Simulation summary

Formula; System; Theory; Remark; Stable charge state across the SnO band gap [e]
O vacancy in the interfacial region between an amorphous Al₂O₃ film and the SnO(001) substrate; interface 2, depth 1.5 Å into a-Al₂O₃, 3 aluminum neighbors; HISS; "one site in one model; shallow levels aren't counted"; 0.00